At the LAK on r2SCAN geometries level, an O atom (bonded to 3 In and 1 Ga; to 2 In and 1 Ga without the defect; 3.14 Å from the defect) at an O vacancy holding two H (charge 0; as one H on metal and a hydroxyl; the missing O was bonded to 3 In; nearest metals In at 2.0 Å, In at 2.1 Å, In at 2.3 Å, Zn at 3.0 Å and Zn at 3.2 Å) in InGaZnO4 in the amorphous phase (remark: such values missed their lab check; a learned potential made the glass; it may ionize in a larger cell; includes a lasting rearrangement of the glass) shows a C_Q(¹⁷O) of -1.55 MHz.